Simulation summary

When orthorhombic YTb3N4 (Cmmm, #65) is calculated with r2SCAN shifted to the HSE06 gap (remark: 4f levels left out), the computed absorption onset energy minus bandgap is 0.28 eV, the energy at which direct absorption first reaches 10 per micrometre is 1.30 eV, the α_direct at λ = 589 nm is 21 per μm and the ideal PCE at 0.5 μm absorber thickness (direct transitions only) is 23.3 %.
When monoclinic RuCoSr3O6 (C2/c, #15) is calculated with r2SCAN+U shifted to the HSE06 gap, the computed absorption onset energy minus bandgap is 0.11 eV, the energy at which direct absorption first reaches 10 per micrometre is 3.84 eV, the α_direct at λ = 589 nm is 0.00 per μm and the ideal PCE at 0.5 μm absorber thickness (direct transitions only) is 15.2 %.
We ran r2SCAN+rVV10 shifted to the HSE06 gap on tetragonal K5Se3 (I4/m, #87) and found that its computed absorption onset energy minus bandgap is 2.00 eV, its energy at which direct absorption first reaches 10 per micrometre is 4.51 eV, its α_direct at λ = 589 nm is 0.55 per μm and its ideal PCE at 0.5 μm absorber thickness (direct transitions only) is 8.6 %.
When K4PaO5 (P-1) is calculated with r2SCAN shifted to the HSE06 gap, the computed absorption onset energy minus bandgap is 0.04 eV, the energy at which direct absorption first reaches 10 per micrometre is 1.42 eV, the α_direct at λ = 589 nm is 1.6 per μm and the ideal PCE at 0.5 μm absorber thickness (direct transitions only) is 29.0 %.
When Sc2AlCrS6 (R3) is calculated with r2SCAN shifted to the HSE06 gap, the computed absorption onset energy minus bandgap is 0.55 eV, the energy at which direct absorption first reaches 10 per micrometre is 2.83 eV, the α_direct at λ = 589 nm is 0.00 per μm and the ideal PCE at 0.5 μm absorber thickness (direct transitions only) is 8.8 %.
When rhombohedral LaBaON (R3m, #160) is calculated with r2SCAN shifted to the HSE06 gap, the computed absorption onset energy minus bandgap is 0.18 eV, the energy at which direct absorption first reaches 10 per micrometre is 2.73 eV, the α_direct at λ = 589 nm is 0.37 per μm and the ideal PCE at 0.5 μm absorber thickness (direct transitions only) is 18.2 %.
When monoclinic Sn3Te2I2 (C2/m, #12) is calculated with r2SCAN+rVV10 shifted to the HSE06 gap, the computed absorption onset energy minus bandgap is 0.08 eV, the energy at which direct absorption first reaches 10 per micrometre is 1.45 eV, the α_direct at λ = 589 nm is 67 per μm and the ideal PCE at 0.5 μm absorber thickness (direct transitions only) is 29.2 %.
When tetragonal Bi2Ca2Ra2O (I4/mmm, #139) is calculated with r2SCAN shifted to the HSE06 gap+SOC, the computed absorption onset energy minus bandgap is 0.01 eV, the energy at which direct absorption first reaches 10 per micrometre is 1.97 eV, the α_direct at λ = 589 nm is 12 per μm and the ideal PCE at 0.5 μm absorber thickness (direct transitions only) is 6.3 %.